PBE0-D3(BJ)//ωB97X-D3(BJ) predicts that the gas-phase dissociative ionization e⁻ + CoF2(OH) → CoF(OH)⁺ + F + 2 e⁻ (remark: not checked against measurements) has a thermochemical threshold E_th(0 K) of 13.14 eV.

r2SCAN-D4//ωB97X-D3(BJ) gives the gas-phase dissociative ionization e⁻ + MgCp(SH) → Mg(SH) + Cp⁺ + 2 e⁻ (remark: not checked against measurements) a thermochemical threshold E_th(0 K) of 11.63 eV.

B2GP-PLYP-D3(BJ)//ωB97X-D3(BJ) gives the gas-phase dissociative electron attachment e⁻ + ScCp2 → ScCp⁻ + Cp (remark: not checked against measurements) a thermochemical threshold E_th(0 K) of 4.03 eV.

ωB97M-V//ωB97X-D3(BJ) predicts that the gas-phase dissociative ionization e⁻ + AsH2(SMe) → AsH(SMe) + H⁺ + 2 e⁻ (remark: not checked against measurements) has a thermochemical threshold E_th(0 K) of 16.29 eV.

B2GP-PLYP-D3(BJ)//ωB97X-D3(BJ) gives the gas-phase dissociative electron attachment e⁻ + HfCl4(NCMe) → HfCl3(NCMe)⁻ + Cl (NCMe: acetonitrile) (remark: not checked against measurements) a thermochemical threshold E_th(0 K) of 3.13 eV.

B2GP-PLYP-D3(BJ)//ωB97X-D3(BJ) gives the gas-phase reaction e + COBr → CBr + O⁺ + 2e (remark: not checked against measurements) a thermochemical threshold E_th(0 K) of 21.23 eV.

PBE0-D3(BJ)//ωB97X-D3(BJ) gives the gas-phase dissociative ionization e⁻ + TeMe(vinyl) → TeMe⁺ + C2H3 + 2 e⁻ (remark: not checked against measurements) a thermochemical threshold E_th(0 K) of 10.95 eV.

ωB97M-V//ωB97X-D3(BJ) predicts that the gas-phase dissociative electron attachment e⁻ + RhCp(CO)2 → Rh(CO)2 + Cp⁻ (remark: not checked against measurements) has a thermochemical threshold E_th(0 K) of 1.95 eV.

ωB97M-V//ωB97X-D3(BJ) gives the gas-phase ion-pair formation e⁻ + InMe2(NC4H8) → InMe2⁻ + NC4H8⁺ (rearranged) + e⁻ (ligand: pyrrolidino) (remark: not checked against measurements) a thermochemical threshold E_th(0 K) of 6.61 eV.

r2SCAN-D4//ωB97X-D3(BJ) gives the gas-phase dissociative ionization e⁻ + tBuNHNH2 → NHtBu⁺ (rearranged) + NH2 + 2 e⁻ (parent molecule: tert-butylhydrazine) a thermochemical threshold E_th(0 K) of 7.41 eV.

B2GP-PLYP-D3(BJ)//ωB97X-D3(BJ) gives the gas-phase dissociative ionization e⁻ + Al(CH2SiMe3)Cl2 → Al(CH2SiMe3)Cl + Cl⁺ + 2 e⁻ (remark: not checked against measurements) a thermochemical threshold E_th(0 K) of 17.93 eV.

B2GP-PLYP-D3(BJ)//ωB97X-D3(BJ) gives the gas-phase ion-pair formation e⁻ + MnBr2 → MnBr⁺ + Br⁻ + e⁻ (remark: not checked against measurements) a thermochemical threshold E_th(0 K) of 8.41 eV.

PBE0-D3(BJ)//ωB97X-D3(BJ) predicts that the gas-phase reaction e + HfHF → HfF + H⁺ + 2e (remark: not checked against measurements) has a thermochemical threshold E_th(0 K) of 16.29 eV.

CCSD(T)//ωB97X-D3(BJ) predicts that the gas-phase reaction e + LaCl3(C2H4) → LaCl2(C2H4) + Cl⁺ + 2e (remark: not checked against measurements) has a thermochemical threshold E_th(0 K) of 17.73 eV.

ωB97M-V//ωB97X-D3(BJ) gives the gas-phase dissociative ionization e⁻ + IrCp(CO)(SMe2) → Ir(CO)(SMe2)⁺ + Cp + 2 e⁻ (remark: not checked against measurements; a ground state's spin is unsure) a thermochemical threshold E_th(0 K) of 10.96 eV.

r2SCAN-D4//ωB97X-D3(BJ) gives the gas-phase dissociative electron attachment e⁻ + GeMeBr2 → GeBr2⁻ + CH3 (remark: not checked against measurements) a thermochemical threshold E_th(0 K) of -0.42 eV.

B2GP-PLYP-D3(BJ)//ωB97X-D3(BJ) gives the gas-phase dissociative electron attachment e⁻ + CHF2CH2 → CHF2 + CH2⁻ (parent molecule: 2,2-difluoroethyl radical) (remark: not checked against measurements) a thermochemical threshold E_th(0 K) of 3.76 eV.

CCSD(T)//ωB97X-D3(BJ) gives the gas-phase dissociative electron attachment e⁻ + TeH(NMe2) → TeH + NMe2⁻ (remark: not checked against measurements) a thermochemical threshold E_th(0 K) of 1.19 eV.

PBE0-D3(BJ)//ωB97X-D3(BJ) predicts that the gas-phase ion-pair formation e⁻ + GeHF → GeF⁺ + H⁻ + e⁻ (remark: not checked against measurements) has a thermochemical threshold E_th(0 K) of 9.69 eV.

B2GP-PLYP-D3(BJ)//ωB97X-D3(BJ) gives the gas-phase reaction e + TiI4 → TiI3 + I⁺ + 2e (remark: not checked against measurements; includes a large, rough spin-orbit shift) a thermochemical threshold E_th(0 K) of 13.34 eV.

CCSD(T)//ωB97X-D3(BJ) predicts that the gas-phase dissociative ionization e⁻ + SiCl2(NHMe2) → SiCl2 + HNMe2⁺ + 2 e⁻ (remark: not checked against measurements) has a thermochemical threshold E_th(0 K) of 9.51 eV.

ωB97M-V//ωB97X-D3(BJ) gives the gas-phase dissociative ionization e⁻ + SnH2(NCMe) → SnH2 + MeCN⁺ + 2 e⁻ (NCMe: acetonitrile) (remark: not checked against measurements) a thermochemical threshold E_th(0 K) of 12.45 eV.

CCSD(T)//ωB97X-D3(BJ) gives the gas-phase ion-pair formation e⁻ + OsMe3 → OsMe2⁺ + CH3⁻ + e⁻ (remark: not checked against measurements) a thermochemical threshold E_th(0 K) of 10.06 eV.

PBE0-D3(BJ)//ωB97X-D3(BJ) predicts that the gas-phase ion-pair formation e⁻ + TiCpBr → TiCp⁺ + Br⁻ + e⁻ (remark: not checked against measurements) has a thermochemical threshold E_th(0 K) of 7.08 eV.

ωB97M-V//ωB97X-D3(BJ) predicts that the gas-phase ion-pair formation e⁻ + SiMe2F(NHSiMe3) → SiMe2F⁻ + NHSiMe3⁺ (rearranged) + e⁻ (remark: not checked against measurements) has a thermochemical threshold E_th(0 K) of 9.58 eV.

ωB97M-V//ωB97X-D3(BJ) predicts that the gas-phase dissociative electron attachment e⁻ + GaH(OMe)2 → Ga(OMe)2⁻ + H (remark: not checked against measurements) has a thermochemical threshold E_th(0 K) of 1.14 eV.

r2SCAN-D4//ωB97X-D3(BJ) predicts that the gas-phase dissociative electron attachment e⁻ + HCOOMe → CH3OCO + H⁻ (parent molecule: methyl formate) (remark: not checked against measurements) has a thermochemical threshold E_th(0 K) of 3.36 eV.

PBE0-D3(BJ)//ωB97X-D3(BJ) predicts that the gas-phase reaction e + NbF4Cl → NbF4 + Cl⁺ + 2e (remark: not checked against measurements) has a thermochemical threshold E_th(0 K) of 16.56 eV.

B2GP-PLYP-D3(BJ)//ωB97X-D3(BJ) predicts that the gas-phase dissociative ionization e⁻ + Zr(MeCp)(OMe) → Zr(MeCp) + OCH3⁺ (rearranged) + 2 e⁻ (remark: not checked against measurements; a ground state's spin is unsure; an electronic state is unsure) has a thermochemical threshold E_th(0 K) of 12.70 eV.

r2SCAN-D4//ωB97X-D3(BJ) predicts that gas-phase negative ion formation via e⁻ + GeH(NH2) → Ge(NH2)⁻ + H (remark: not checked against measurements) has a thermochemical threshold E_th(0 K) of 2.51 eV.

B2GP-PLYP-D3(BJ)//ωB97X-D3(BJ) predicts that the gas-phase dissociative electron attachment e⁻ + GaCl → Ga + Cl⁻ (remark: not checked against measurements) has a thermochemical threshold E_th(0 K) of 1.23 eV.

CCSD(T)//ωB97X-D3(BJ) gives the gas-phase reaction e + WOS → WS + O⁺ + 2e (remark: not checked against measurements; some of this molecule's thresholds have a large triples correction; a ground state's spin is unsure) a thermochemical threshold E_th(0 K) of 20.46 eV.